DFT results

Task: estimate the r²SCAN+U result for ZrCrSbO6 [P-31c].
Answer: highest magnetic moment on any atom 2.43 Bohr magnetons, saturation magnetisation μ_0M_s 0.00 T and energetic preference for ferromagnetism over the lowest-lying alternative ordering -4 meV per magnetic atom

Q: What does r²SCAN give for Fe17Tb2C [C2/m] (remark: 4f moments left out)?
A: The highest magnetic moment on any atom is 2.93 Bohr magnetons, the saturation magnetisation μ_0M_s is 1.85 T, the magnitude of the spin polarization at the Fermi level is 9 % and the energetic preference for ferromagnetism over the lowest-lying alternative ordering is 123 meV per magnetic atom.

Q: What does r²SCAN+U give for FeAlB2O6 [C2]?
A: The highest magnetic moment on any atom is 4.05 Bohr magnetons, the saturation magnetisation μ_0M_s is 0.00 T and the energetic preference for ferromagnetism over the lowest-lying alternative ordering is -49 meV per magnetic atom.

Task: estimate the r²SCAN+U result for V5MnO12 [Pm].
Answer: highest magnetic moment on any atom 2.78 Bohr magnetons, saturation magnetisation μ_0M_s 0.53 T and energetic preference for ferromagnetism over the lowest-lying alternative ordering 3.7 meV per magnetic atom